First-principles data

| Crystal | Functional | Remark | φBn [eV] | φBp [eV] |
|---|---|---|---|---|
| hexagonal V2AlC(0001) on layered LiNbO2(0001) | r2SCAN+rVV10 with HSE06 band edges | this method failed a lab check: a barrier's change between two metals on one substrate | 2.19 | 0.171 |
| cubic TiN(100) on cubic ZnAl2O4(100) | r2SCAN+rVV10 with HSE06 band edges | this method failed a lab check: a barrier's change between two metals on one substrate | 2.08 | 3.96 |